DFT results

At the r2SCAN, against HSE06's band edges level, an Ag dopant on a Sr site in BaSr2O3 in P-3m1 shows an Ag acceptor level above the valence band maximum of 1.56 eV.
At the r2SCAN, against HSE06's band edges level, Ag on Ba's site in BaSi2S5 in I-42d shows an Ag acceptor level above the valence band maximum of 0.70 eV and a deepest defect level measured from the nearest band edge of 0.70 eV.